Simulation summary

## V_O+NH defect near the interface of orthorhombic-phase HfO2(100) on amorphous SiO2, 0.3 Å from interface 1, on the orthorhombic HfO2 side
hybrid DFT (HSE06) results
remark: one site in one model; the passivant doesn't stay bonded at the defect; its depth differs with its charge
total spin magnetization in charge state +3: 1 μB
Hirshfeld spin moment of the N atom carrying the most spin, charge state +3: 0.56 μB